Simulation summary

Compound & Symmetry & System & experiment & Functional & Remark & Result \\
\hline
TiVC & I$\bar{4}$2d & - & - & DFT-r2SCAN & - & density 5.11 g/cc; E$_{hull}$ (compound itself excluded from the hull) 69 meV atom⁻¹; cohesive energy 6.28 eV per atom; density of states at the Fermi level 0.44 per eV per atom \\
AlN & F-43m & - & AlN (P63mc): thermal conductivity 260 W/(m K) (ceramic, >99.8% purity); AlN (phase not stated): thermal conductivity 185 W/(m K) (ceramic, sintered with 5% YF3, yttrium aluminate second phase) & DFT-HSE06 & - & aa component of the lattice thermal conductivity tensor at 300 K (phonon Boltzmann equation, DFT-HSE06) 313.63 W/m·K; phononic thermal conductivity κ$_{ph}$ parallel to the crystallographic b axis at 300 K from the BTE at the HSE06 level 313.63 W/m·K; lattice thermal cond. κ$_{latt}$ ∥ c (T = 300 K, HSE06, Boltzmann eq.) 313.63 W/m·K; κ-weighted median phonon MFP (HSE06, BTE, 300 K) 168.4 nm; average lattice thermal conductivity without isotope scattering at 300 K from the Boltzmann transport equation using HSE06 313.96 W/m·K; 4ph share of the total scattering rate of heat-carrying phonons at 300 K (HSE06 phonon BTE) 2.0 % \\
NaB6 & Pm-3m & - & - & DFT-r2SCAN & - & minimum plasma frequency over polarization directions 4.98 eV; intermediate-to-maximum principal plasma frequency ratio 1; flat-surface solar absorptance 34 %; daylight transmittance at a film thickness of 10 nm 96 %; plasmonic FOM (−Re ε/Im ε) at 800 nm 6.43; reflectance (800 nm) 90 % \\
Ca$_{2}$CuAl$_{2}$ & Immm & - & - & DFT-r2SCAN & - & formation enthalpy -0.3 eV per atom \\
ordered Mg$_{0.25}$Cd$_{0.5}$Zn$_{0.25}$Te & I$\bar{4}$ & - & - & DFT-HSE06 & - & formation enthalpy -0.7 eV per atom \\
Ca$_{3}$BN$_{3}$ & P4/mmm & - & - & strained cells' stresses (r2SCAN) & - & longitudinal modulus used as AMSET input 128 GPa \\
Na$_{2}$MgSnS$_{4}$ & P2/m & - & - & DFT-HSE06 & - & calculated band gap E$_{g}$ 1.6 eV \\
Sc3MgNi4 & R-3m & (11-20) surface, no spin & - & DFT-r2SCAN & - & workfunction 3.7 eV \\
Zr6MnZn5 & Immm & (013) surface, no spin & - & DFT-r2SCAN & - & workfunction 3.5 eV \\
chalcopyrite CuAlS$_{2}$ & - & - & - & DFT-r2SCAN & - & clamped-ion permittivity ε$_{∞}$ computed with the r2SCAN functional 6.00 \\
V$_{8}$Ni & I4/mmm & - & - & DFT-r2SCAN & - & incompressibility 200 GPa \\
Ti$_{2}$SnC MAX phase & - & - & - & the bands' velocities (r2SCAN, with PBEsol's spin-orbit correction) & - & unscreened plasma frequency (r2SCAN, spin-orbit corrected where applicable) 4.59 eV \\
SrPrCoO4 & I4mm & - & - & DFT-r2SCAN & - & percentage of the positive CTE contribution offset by negative-Grüneisen modes at 300 K (r2SCAN) 0.00 %; r2SCAN full-QHA average linear CTE at 300 K 9.9 ppm/K \\
PbSb$_{2}$Te$_{4}$ & R$\bar{3}$m & - & - & strained cells' levels (r2SCAN, without spin-orbit coupling) & - & hole deformation potential 5.0 eV \\
CaGa$_{2}$SnAs$_{4}$ & I$\bar{4}$2m & - & - & r2SCAN+rVV10 & - & formation enthalpy -0.4 eV per atom \\
PrCrB$_{4}$ & Pbam & - & - & DFT-r2SCAN & - & Λ$_{50}$ at 300 K (phonon BTE, r2SCAN) 220.7 nm; τ$_{4ph}$⁻¹/τ$_{tot}$⁻¹ for heat-carrying modes (r2SCAN-BTE, T = 300 K) 1.5 %; increase in κ$_{L}$ from natural abundance to isotopically pure at 300 K in r2SCAN 2.6 % \\
FeCo$_{5}$ & Cmmm & - & - & DFT-r2SCAN & - & net magnetization 2.0 μB/atom \\
Zn$_{2}$Mo$_{3}$O$_{8}$ & P6$_{3}$mc & - & - & r2SCAN+U & - & net magnetization 0.0 μB/atom \\
FeSi-type RuSi & - & - & RuSi (phase not stated): formation enthalpy -15.9 kcal/mol (298 K) & r2SCANh & - & formation enthalpy -0.8 eV per atom \\
La$_{3}$Ga$_{3}$Al$_{2}$SnO$_{14}$ & P321 & - & - & DFT-r2SCAN & - & clamped-ion permittivity ε$_{∞}$ computed with the r2SCAN functional 3.66 \\
orthorhombic IrSi & - & - & - & DFT-r2SCAN & - & incompressibility 228 GPa \\
Ag$_{2}$SiF$_{6}$ & C2/m & - & - & G0W0 with spin-orbit coupling & - & calculated band gap E$_{g}$ 6.2 eV \\
TmGaO$_{3}$ & P6$_{3}$cm & temperature: 300, grain: 20, mass of: Tm, mass: 88.9 & - & Boltzmann equation in r2SCAN, with Tm's mass set to 88.9 & - & mean phonon thermal conductivity κ$_{ph}$ for 20 nm grains at 300 K from the Boltzmann transport equation with r2SCAN force constants and an altered mass for one atomic species 4.07 W/m·K \\
Rb2Mg2S3 & C2/m & - & - & DFT-HSE06 & - & formation enthalpy -1.4 eV per atom \\
SrAg$_{8}$Al$_{4}$ & I4/mmm & - & - & DFT-r2SCAN & - & density 7.44 g/cc; E$_{hull}$ (compound itself excluded from the hull) -8 meV atom⁻¹; cohesive energy 3.19 eV per atom; density of states at the Fermi level 0.28 per eV per atom \\
Cd3ZnTe4 & I-42m & - & - & r2SCAN with independent particles and HSE06's gap, at long wavelengths & - & Δn(ω→0) in the IPA 0.003; zero-frequency IPA refractive index n(0) 2.68 \\
CuIn3P2S2 & P-4m2 & - & - & DFT-HSE06 & - & mean atomic volume 24 Å^3/atom \\
Ba$_{2}$W$_{2}$N$_{5}$ & C2/m & - & - & DFT-r2SCAN & - & Λ$_{50}$ at 300 K (phonon BTE, r2SCAN) 4.7 nm; τ$_{4ph}$⁻¹/τ$_{tot}$⁻¹ for heat-carrying modes (r2SCAN-BTE, T = 300 K) 19.7 % \\
Cd$_{2}$SiTe$_{4}$ & I$\bar{4}$ & - & - & HSE06 with spin-orbit coupling & - & energy gap E$_{g}$ from HSE06 with spin-orbit interaction 1.45 eV; signed inversion gap at the HSE06 level (positive if normal, negative if inverted) 1.58 eV; HSE06 topologically non-trivial gap 0.00 eV \\
Bi$_{16}$O$_{25}$ & I$\bar{4}$2m & - & - & DFT-r2SCAN & - & maximum local magnetic moment 0.52 Bohr magnetons; magnetization 0.03 T; energy by which FM order is favored over the best competing order 4 meV per magnetic atom \\
Ge$_{2}$Se$_{3}$(11$\bar{1}$) surface & P2$_{1}$/c & - & - & r2SCAN+rVV10 & perhaps lowered by a distortion & specific surface energy 0.3 J/m2 \\
RuTaO$_{4}$ & Cmmm & - & - & DFT-r2SCAN & - & formation enthalpy -2.1 eV per atom \\